amorphous InGaZnO4 (cooled at 270 K/ps), In atom (bonded to 5 O; to 6 O without the defect; 2.39 Å from the defect) at an O vacancy (charge 0; the missing O was bonded to 2 In and 2 Zn; nearest metals Zn at 1.5 Å, Zn at 1.9 Å, In at 1.9 Å, In at 2.4 Å and Ga at 3.5 Å) by LAK on r²SCAN geometries (remark: such values missed their lab check, which had only other elements; a learned potential made the glass) -> ¹¹⁵In quadrupolar coupling constant C_Q 280 MHz